Computed values

We ran DFT (r2SCAN) on the (010) Sr2PtZn surface [P2_1/m] (4.4 Å film) and found that its E_surf is 0.59 J/m².
When Fe3As [P6_3/mmc] is calculated with DFT (PBEsol), the magnetic moment is 1.48 μ_B/atom.